Simulation summary

Formula  Space group  Theory  Incompressibility [GPa]
Pd5TlAs  P4/mmm, tetragonal  r²SCAN  152
ScNiPb  Pnma  r²SCAN  98